With DFT-r2SCAN, we obtain for Sr3Cu2O5 [Immm, orthorhombic] an average DOS within approximately ±0.4 eV of the Fermi level of 0.192 states/eV per atom. With DFT-r2SCAN, we obtain for Ta6CN5 [P-31m, trigonal] an average DOS within approximately ±0.4 eV of the Fermi level of 0.255 states/eV per atom. Calculations on Zr4Cu3PdAl4 [P2/m] with DFT-PBEsol yield an average DOS within approximately ±0.4 eV of the Fermi level of 0.870 states/eV per atom, a DOS spin polarization near E_F of 1.70 %, a VRH shear modulus G of 73.12 GPa, a Hill Young's modulus E_H of 185.6 GPa, a highest Gamma-point phonon wavenumber of the calculated cell of 432.3 cm^-1 and a highest spin magnetic moment among all atomic sites of 0.451 μB. With DFT-r2SCAN, we obtain for Y3LuO [Pm-3m, cubic] an average DOS within approximately ±0.4 eV of the Fermi level of 1.104 states/eV per atom and a highest Gamma-point phonon wavenumber of the calculated cell of 274.8 cm^-1. Calculations on PdAuCuIn [P-1] with SG4 yield an average DOS within approximately ±0.4 eV of the Fermi level of 0.339 states/eV per atom. With mBEEF, we obtain for ZrTiV4Mo6 [C2/m, monoclinic] an average DOS within approximately ±0.4 eV of the Fermi level of 1.033 states/eV per atom. With DFT-HSE06, we obtain for Nb2Ni4Al3Ge3 [I4/mmm, tetragonal] (at 5 GPa) an average DOS within approximately ±0.4 eV of the Fermi level of 0.211 states/eV per atom. Calculations on Ta5NbC2N4 [Amm2, orthorhombic] with SCAN+rVV10 yield an average DOS within approximately ±0.4 eV of the Fermi level of 0.230 states/eV per atom. With HISS, we obtain for NiCuSn2 [P-3m1] an average DOS within approximately ±0.4 eV of the Fermi level of 0.304 states/eV per atom. Calculations on Be2TeO [P-4m2] with DFT-PBEsol yield an average DOS within approximately ±0.4 eV of the Fermi level of 0.149 states/eV per atom. Calculations on ZrPtSTeSe2 [Cm, monoclinic] with DFT (LDA) yield an average DOS within approximately ±0.4 eV of the Fermi level of 0.218 states/eV per atom. Calculations on Ti8Fe2ZnCd [I4/mmm, tetragonal] (-0.75% uniaxial strain along [001]) with HISS yield an average DOS within approximately ±0.4 eV of the Fermi level of 0.467 states/eV per atom, a strain energy E_s of 0.246 meV atom⁻¹ and a tension-positive uniaxial stress of -0.726 GPa. With r2SCAN+SOC, we obtain for MnVCo6Al4 [I4/mmm, tetragonal] (remark: doubtful) an average DOS within approximately ±0.4 eV of the Fermi level of 0.394 states/eV per atom, a highest spin magnetic moment among all atomic sites of 3.271 μB and a max. abs. orbital moment on a single atom of 0.029 μB. With mBEEF, we obtain for L10 PtPd an average DOS within approximately ±0.4 eV of the Fermi level of 1.095 states/eV per atom. Calculations on Ti2MoAlC2 [P3m1] with DFT-r2SCAN yield an average DOS within approximately ±0.4 eV of the Fermi level of 0.359 states/eV per atom. With DFT (LDA), we obtain for Sn7SSe5Te [R3m] (on the lattice of Ge7SSe5Te) an average DOS within approximately ±0.4 eV of the Fermi level of 0.138 states/eV per atom.